{"compound": "GaN(10-10) with one OH on each top Ga and one H on each top N, after adsorption of 4.1 HCl per nm²", "system": "removal of one surface atom as GaCl3(g), 0.99 nm^2 surface supercell", "method": "HSE06//r²SCAN+rVV10", "remark": "not checked against measurements; a rebuilt layer, which a real surface needn't reach; an upper bound", "energy cost of removal at the easiest site found, with any ligands abstracted from the surface [eV]": 1.63}